| Compound | Space group | Method | Result |
|---|---|---|---|
| Li4BiGaO6 | No. 5 | HSE06 | computed E_g^dir 3.90 eV; computed band gap with SOC 3.78 eV; computed minimum vertical band gap in the presence of SOC 3.92 eV |
| MgV2Se4 | No. 12 | r2SCAN | computed E_g^dir 0.63 eV |
| UVF6 | No. 225 | HSE06 | computed E_g^dir 2.09 eV |
| Li3CeBi2S6 | No. 12 | HSE06 | computed E_g^dir 2.83 eV |
| Gd3Cu3Sb4 | I-43d | HSE06 | computed E_g^dir 0.52 eV; computed band gap with SOC 0.38 eV |
| LiGdNiSn | No. 216 | r2SCAN | computed E_g^dir 0.89 eV; computed band gap with SOC 0.51 eV |
| SbHCl6 | P-1 | HSE06 | computed E_g^dir 3.32 eV; computed band gap with SOC 3.25 eV; computed minimum vertical band gap in the presence of SOC 3.32 eV |
| BiSbSeBr | No. 166 | HSE06 | computed E_g^dir 0.53 eV; computed band gap with SOC 0.00 eV |